Simulation summary

Within r²SCAN, an interstitial In solute atom in amorphous Si:H with c_H = 10 at.% (charge state q = +3, lowest-energy site per supercell, averaged over supercells) (remark: a learned potential made the glass; charge or spin leaves the guest in some cells) is found to have a total spin magnetic moment of 0 μB. Within PBE0-D3(BJ)//ωB97X-D3(BJ), the gas-phase ligand exchange SnCl2 + Si2H6 → SnHCl + SiH3SiH2Cl (remark: not checked against measurements; the saddle lies below the separated products) is found to have a Δ‡H at 298 K (singlet PES, referenced to separated reactants) of 60.0 kJ/mol.